| Crystal | System | Theory | Remark | Result |
|---|---|---|---|---|
| near-interface N vacancy in Si3N4/GaN(1-100) | interface 2, depth 1.3 Å into a-Si3N4, 3 silicon neighbors | hybrid DFT (HSE06) | one site in one model; the defect moves or rebonds away from this site; not converged with the cell's size; this method missed its lab check | thermodynamic charge transition level ε(+3/+1) referenced to the GaN valence band maximum 1.91 eV; (+3/+1) charge transition level below the CBM of GaN 1.30 eV; (+3/+1) charge transition level above the a-Si3N4 VBM 0.91 eV; thermodynamic transition level (+3/+1), energy below the conduction band minimum of amorphous Si3N4 3.53 eV |
| a Ga vacancy near the interface of SiO2 on the polar faces of GaN | 3.3 Å into the GaN from interface 1, the Ga face, (0001), of GaN against SiO2, at a site bonded to 4 N | HISS | one site in one model; the same calculation in HSE06 missed its lab check | thermodynamic charge transition level ε(0/-1) referenced to the GaN valence band maximum 1.51 eV |